DFT results

Calculations on Al1 As1 O4 (P21) with r²SCAN yield an enthalpy of formation of -2.15 eV per atom. In the lab, Al1 As1 O4 (P3121) shows a formation enthalpy of -1431.1 kJ/mol (298.15 K). With PBEsol, we obtain for As1 B4 Ga2 Sb5 (Pmm2) an enthalpy of formation of 0.29 eV per atom. With PBEsol, we obtain for Ge2 O6 Sn1 Zn1 (C2/c) an enthalpy of formation of -1.51 eV per atom. With r²SCAN, we obtain for Cs1 Rh1 Se2 (R3m) an enthalpy of formation of -0.82 eV per atom. Calculations on In2 Mg1 O6 Sn1 (R3) with HSE06 yield an enthalpy of formation of -1.91 eV per atom. Calculations on Sc3Ni3LiZn2Al3 (Imm2) with HSE06 yield an enthalpy of formation of -0.50 eV per atom. With r²SCAN, we obtain for Ca2 Sr5 (C2/c) an enthalpy of formation of 0.02 eV per atom. Calculations on Cu4 Ni7 Pd1 Sn4 (Pmmm) with HSE06 yield an enthalpy of formation of -0.14 eV per atom. With rVV10, we obtain for Hf5 S1 Se8 Te1 (Cm) an enthalpy of formation of -1.26 eV per atom. Calculations on Nb4VIr5 (P4/mmm) with HSE06 (remark: doubtful: it includes the strain energy of another functional's geometry) yield an enthalpy of formation of -0.64 eV per atom. With LDA, we obtain for Au1 Mg2 Sn1 (P4/mmm) (remark: doubtful: it includes the strain energy of another functional's geometry) an enthalpy of formation of -0.40 eV per atom. Calculations on Pt2 Rh5 (I4/mmm) with SOGGA (remark: doubtful: it includes the strain energy of another functional's geometry) yield an enthalpy of formation of 0.00 eV per atom. Calculations on Fe3 Si1 V2 (P63/mmc) with r2SCAN+rVV10 (remark: doubtful: it includes the strain energy of another functional's geometry) yield an enthalpy of formation of -0.24 eV per atom. Calculations on Mn1 Te4 (P4/mcc) with rev-vdW-DF2 (remark: not the ground state) yield an enthalpy of formation of 0.07 eV per atom. Calculations on Ga3 In2 Ni1 Y3 (P-62m) with r2SCAN+rVV10 yield an enthalpy of formation of -0.63 eV per atom. Calculations on Pd2PtNiS8 (C2/m) with N12 (remark: doubtful: it includes the strain energy of another functional's geometry) yield an enthalpy of formation of -0.12 eV per atom. With PBEsol, we obtain for Bi2 O6 Sr1 Ti1 (R3) an enthalpy of formation of -2.14 eV per atom. With PET-MAD-S 1.6 (machine-learned potential), we obtain for Na5AuBr2Cl2 (C2/m) an enthalpy of formation of -1.61 eV per atom. With r²SCAN, we obtain for Ba3Al2Ge4 (C2/m) (remark: doubtful: it includes the strain energy of another functional's geometry) an enthalpy of formation of -0.61 eV per atom. With r²SCAN, we obtain for Br1 C2 Cs1 N2 Pd1 (I4/mmm) an enthalpy of formation of -0.37 eV per atom. With HSE06, we obtain for Al2 Co3 Hf3 In1 Ir3 (Imm2) an enthalpy of formation of -0.90 eV per atom. With PBEsol, we obtain for Ga3 Y2 Zn1 (P3m1) an enthalpy of formation of -0.66 eV per atom. With r2SCAN+D3(BJ), we obtain for Mo1 S6 Sn1 W1 (Cm) an enthalpy of formation of -0.65 eV per atom. With PBEsol, we obtain for Co3 Fe1 (P-3m1) an enthalpy of formation of 0.02 eV per atom. Calculations on Mg2Pt5P2 (P4/mmm) with LDA (remark: doubtful: it includes the strain energy of another functional's geometry) yield an enthalpy of formation of -0.70 eV per atom. With rev-vdW-DF2, we obtain for Pd2 Si2 Zr1 (Cmc21) (remark: doubtful: it includes the strain energy of another functional's geometry) an enthalpy of formation of -0.73 eV per atom. With MS0, we obtain for FrZnAs (P-6m2) (remark: doubtful: it includes the strain energy of another functional's geometry) an enthalpy of formation of -0.40 eV per atom. With LDA, we obtain for 413 MAX phase Ti4AlN3 an enthalpy of formation of -1.84 eV per atom. With rev-vdW-DF2, we obtain for In4 Sb2 Te9 (C2/m) an enthalpy of formation of -0.20 eV per atom. Calculations on Cr2 Gd1 Si2 (I4/mmm) with PET-OMat-S (machine-learned potential) yield an enthalpy of formation of -0.46 eV per atom. Calculations on Ag3 Cu1 S4 Se2 Sn2 (P1) with r²SCAN yield an enthalpy of formation of -0.33 eV per atom. Calculations on Pt1 S6 V2 (C2/m) with HSE06+D3(BJ) (remark: doubtful: it includes the strain energy of another functional's geometry) yield an enthalpy of formation of -0.83 eV per atom.